DFT results

At the hybrid DFT (HSE06) level, a defect pair of substitutional Ge and substitutional Zn in diamond cubic silicon (Fd-3m) (charge 0, spin 1, about Cs symmetry, nucleus: Si with 4 Si at 2.36 to 2.37 Å, 7.73 Å from the atom with the most spin, mean of 2 alike) (remark: the ground state is unsure; the isotropic part lacks core polarization) shows a ²⁹Si principal hyperfine coupling constant (smallest in magnitude) of -3.54 MHz, an intermediate-magnitude principal value of the ²⁹Si hyperfine tensor of -3.69 MHz and a ²⁹Si A-tensor eigenvalue of greatest magnitude of -10.8 MHz.

At the optB88-vdW//r²SCAN+rVV10 level, bis(ethylcyclopentadienyl)ruthenium adsorbed on a full inhibitor layer of butylphosphonic acid (bound by BuPO3H2 + OH* → PC4H10O3* + H2O; 4.5 per nm²) on hydroxylated monoclinic ZrO2(-111) facet bearing 4.5 bridging OH groups per square nanometer (A = 1.33 nm² per cell) (remark: not checked against measurements; the reference layer relaxed to a lower form) shows an energy change on adsorption of the intact molecule (negative if bound) of -1.09 eV.

At the r²SCAN with HSE06 band edges level, Ta at an interstitial site in boron carbide (B4C) (Cm) (under the most favourable growth conditions for the dopant, Δμ_Ta = -2.03 eV relative to the elemental phase) (remark: a lower state may be missing; an unsure finite-size correction; not checked against measurements) shows a ΔEf(q = +4) with the Fermi energy at the VBM of 5.95 eV, a ΔEf(q = +3) with the Fermi energy at the VBM of 5.50 eV and a ΔEf(q = -4) with the Fermi energy at the VBM of 23.12 eV.

At the RPBE//rev-vdW-DF2 level, the reaction CHCHCCHO* → CHCHCCO* + H* on Ir(111) (remark: not checked against measurements) shows an energy change of the surface reaction, each species adsorbed on its own of -0.23 eV.